A (0 1 0)-oriented surface of monoclinic Ba<sub>4</sub>Sr<sub>3</sub>Ca<sub>2</sub> [No. 12] (13.3 Å thick film) was studied in PET-OMAD-S (machine-learned potential), where its surface energy per unit area equals 0.3 J m⁻².

Within PBEsol, a (1 1 0)-oriented surface of tetragonal NbRu<sub>3</sub>Co<sub>2</sub>Al<sub>4</sub> [No. 99] (6.4 Å thick film) is found to have a surface energy per unit area of 2.4 J m⁻².

The (11-20) surface of La3Bi2S [P-3m1] (6.7 Å film) was studied in MACE-MPA-0 (machine-learned potential), where its surface energy per unit area equals 0.7 J m⁻².

Within WC, a (0 0 1)-oriented surface of tetragonal WPd<sub>4</sub> [No. 87] (9.6 Å thick film) (remark: doubtful: it includes the strain energy of another functional's geometry) is found to have a surface energy per unit area of 2.5 J m⁻².